Computed values

Compound	Case	Theory	Remark	Result
amorphous SiO2 with 4.1 OH per nm²	etch step (*O)2Si(OH)2 + H2O(g) + H2O(g) → (*O)Si(OH)3 + *OH + H2O(g) (H2O breaking the Si-O back bond, with a second H2O as the proton's relay; once the site has reacted with 1 H2O), at the Si that starts bonded to O at 1.61, O at 1.63, O at 1.63 and O at 1.63 Å, whose 1.63 Å bond breaks, 1.45 nm² cell	r²SCAN+rVV10	one patch of a glass that a learned potential made; one site of one small amorphous model; the surface is metastable, as it has a lower form	highest occupied level of the slab (before the step, relative to vacuum) -8.05 eV; lowest unoccupied level of the slab (before the step, relative to vacuum) -1.76 eV; change in the cell's outward dipole (at the transition state, from the surface before the step) -0.10 e Å
Si(111), with one H on each top Si atom	etch step (*Si)GeH2(OH) → *SiH + GeH(OH)(g) (GeH(OH) leaving), 1.15 nm² cell	r²SCAN+rVV10	its k-points omit Γ, so the gap may be too wide	highest occupied level of the slab (before the step, relative to vacuum) -5.33 eV; lowest unoccupied level of the slab (before the step, relative to vacuum) -3.90 eV; highest occupied level of the slab (after the step, with any gaseous product gone, relative to vacuum) -5.05 eV